Simulation summary

[Ce(C6H4O2)2(OH)(H2O)]²⁻ anion in water, roughly trigonal prismatic, doublet, ligand bound by 4 phenolic O; ligand, in any protonation state: catecholate by ωB97M-V/SMD//B3LYP-D4 with no outer waters -> net atomic charge of cerium from intrinsic atomic orbitals 1.33 e, mean intrinsic atomic orbital charge per catecholate ligand -1.37 e, IAO charge on the water ligand 0.01 e, IAO fragment charge of the hydroxido ligand -0.60 e, partial charge on the most positive H atom from intrinsic atomic orbital analysis 0.409 e, net spin population (α − β) on Ce 1.01
[Ce(C6H5O7)(OH)(H2O)4]⁻ dissolved in water, distorted dodecahedral, doublet, ligand bound by 1 alcohol OH and 2 carboxyl O, protonated at coordinated alcohol O; ligand, in any protonation state: citrate by ωB97M-V/SMD//B3LYP-D4 with no outer waters -> net atomic charge of cerium from intrinsic atomic orbitals 1.38 e, IAO-based charge of coordinated citrate -2.27 e, IAO group charge averaged over the water ligands 0.11 e, IAO fragment charge of the hydroxido ligand -0.53 e, partial charge on the most positive H atom from intrinsic atomic orbital analysis 0.427 e, net spin population (α − β) on Ce 1.01